Simulation summary

Calculations on one Cl2 molecule in borophosphosilicate glass (BPSG) with 3 B and 2 P atoms per 14 Si atoms (Si<sub>28</sub>B<sub>6</sub>P<sub>4</sub>O<sub>75</sub> cell) (saddle point at the diffusion bottleneck in one simulation cell, ring of 8 Si + 1 P + 9 O, center 2.29 Å from the nearest unperturbed host atom, closest contact d(Cl–O) = 2.68 Å) with r²SCAN+rVV10 (remark: the glass is a bond-switching model; bonds of the glass change; a lower path may be missing) yield an atoms-in-molecules (AIM) net molecular charge of 0.02 e, a bond distance within the molecule of 1.961 Å, a maximum host-atom displacement of 2.36 Å, a strain energy of the glass network of 1.26 eV and a strain energy not recovered on removing the gas of 0.56 eV.